Simulation summary

Q: What does r2SCAN give for double perovskite Cs2CuSbBr6 (temperature: 300, carriers: electrons, doping: 19)?
A: The effective polar phonon frequency in energy units is 16 meV and the longitudinal elastic constant cl (input to AMSET) is 43 GPa.